[WC] orthorhombic AlAgSeS in I2₁2₁2₁ (remark: doubtful: it includes the strain energy of another functional's geometry): enthalpy of mixing ΔH_mix from the I4̄2d end members AgAlSe₂ and AgAlS₂ = 4.788 meV/atom